DFT results

crystal  space group  method  result
YNiAl4Ge2  R-3m  DFT (r2SCAN)  volumetric mass density 4.51 g/cm3; energy relative to the most stable decomposition products -54 meV per atom; cohesive energy E_c 4.42 eV per atom; density of states at the Fermi level 0.15 per eV per atom
Ge2OF2  P-1  r²SCAN+rVV10  volumetric mass density 4.18 g/cm3; cohesive energy E_c 4.38 eV per atom